Simulation summary

According to sX-LDA, beta-tellurium(VI) oxide has a calculated min. direct gap of 2.783 eV.

At the rSCAN level, AlBN₂ [P4̄m2, #115] ((001) biaxial strain, ε_∥ = +2%, ε_⊥ = 0) shows a calculated min. direct gap of 3.612 eV.